With r²SCAN with HSE06 band edges, we obtain for a vacant calcium site in Ca3 In1 P3 in Pnma, orthorhombic (site 4c at 0.27 0.25 0.29, in the growth that favours it most) (remark: further charges may be stable) a defect formation energy E^f for a mid-gap Fermi level of 1.52 eV.